amorphous SiO2 with a surface OH density of 4.1 nm⁻², reaction O-H* + (O)2Ta(NMe2)3* → (O)3Ta(NMe2)2* + HNMe2 (later ligand exchange; following O-H* + Ta(NMe2)5 → O-Ta(NMe2)4* + HNMe2 and then O-H* + O-Ta(NMe2)4* → (O)2Ta(NMe2)3* + HNMe2; the grafted Ta is bonded to two O of the surface), 1.45 nm² surface cell by transition-state theory on RPBE//r²SCAN+rVV10 (remark: r2SCAN+rVV10 missed its lab check on barriers; a higher saddle may lie on the way; one patch of a glass that a learned potential made) -> log10 of the rate constant of crossing the barrier in s⁻¹ (100 °C) 5.5, log10 of the rate constant of crossing the barrier in s⁻¹ (200 °C) 7.1, log10 of the rate constant of crossing the barrier in s⁻¹ (300 °C) 8.1, log10 of the rate constant of crossing the barrier in s⁻¹ (400 °C) 8.8